- surface reaction Ru(acac)3(ads) → Ru(acac)2(ads) + acac(ads) on Ru(0001) at an initial Si coverage of 12.6 nm⁻², 1.59 nm² cell, acac: acetylacetonate: RPBE//rev-vdW-DF2 (remark: the layer has a lower arrangement that the search missed; the search may have missed a lower arrangement of the layer; the path may rise further; only an estimate, as no saddle converged) E_TS relative to the gas-phase reactant 2.11 eV
- H loss from adsorbed HCOOH to give HCOO* and H* on Ir(111) after preadsorption of 1.9 C5H5 per nm², A = 1.61 nm²: optB88-vdW//rev-vdW-DF2 (remark: the same calculation in rev-vdW-DF2 missed its lab check on clean surfaces' barriers; the layer has a lower arrangement that the search missed; any barrier to entering the layer is left out) E_TS relative to the gas-phase reactant -0.49 eV
- the reaction MoCp2Cl2* → MoCp2Cl* + Cl* on Mo(110) precovered with 11.4 Si per nm², 1.75 nm² cell: r²SCAN+rVV10//rev-vdW-DF2 (remark: the same calculation in rev-vdW-DF2 missed its lab check on clean surfaces' barriers) E_TS relative to the gas-phase reactant -1.18 eV
- the reaction Co(CO)4* → Co(CO)3* + CO* on Co/Si-terminated CoSi(100) precovered with 12.8 H per nm², 1.17 nm² cell: r²SCAN+rVV10//rev-vdW-DF2 (remark: the same calculation in rev-vdW-DF2 missed its lab check on clean surfaces' barriers; the slab's lower magnetic state isn't used; further bonds break past the saddle) E_TS relative to the gas-phase reactant -1.09 eV
- dissociation of adsorbed H2O2 into adsorbed OOH and H on the Rh(111) surface precovered with 1.9 MeCp ligands per nm², A = 1.57 nm²: optB88-vdW//rev-vdW-DF2 (remark: the same calculation in rev-vdW-DF2 missed its lab check on clean surfaces' barriers; any barrier to entering the layer is left out) E_TS relative to the gas-phase reactant -0.26 eV
- the reaction CO* → C* + O* on Ni/Si-terminated NiSi(111) precovered with 8.6 CO per nm², 1.16 nm² cell: optB88-vdW//rev-vdW-DF2 (remark: the same calculation in rev-vdW-DF2 missed its lab check on clean surfaces' barriers; the barrier may be far too high, as the path may not begin at the reactant's lowest pose; the surface itself rearranges; the layer rearranges into a higher form than its reference, and a lower one may exist) E_TS relative to the gas-phase reactant 0.96 eV, difference in gas-referenced transition-state energy between the covered and clean surfaces (covered − clean) 1.00 eV
- PtCl2(CO)2* → PtCl(CO)2* + Cl* on Si-terminated PtSi(011) (b < a < c) with 15.8 Si nm⁻² preadsorbed, A = 1.58 nm²: RPBE//rev-vdW-DF2 (remark: the barrier may be too high, as the path starts above the reactants' lowest state; the saddle has no imaginary mode on a rigid slab; the search may have missed a lower arrangement of the layer; the saddle is mainly another motion than the bond's breaking) E_TS relative to the gas-phase reactant 0.25 eV
- CH3CHCH2* → CH2CHCH2* + H* on Si-terminated IrSi(011) (b < a < c) with 15.3 Si nm⁻² preadsorbed, A = 1.57 nm²: rev-vdW-DF2 (remark: this method missed its lab check on clean surfaces' barriers; the barrier may be too high, as the path starts above the reactants' lowest state; the layer is metastable) E_TS relative to the gas-phase reactant -0.16 eV, difference in gas-referenced transition-state energy between the covered and clean surfaces (covered − clean) 0.33 eV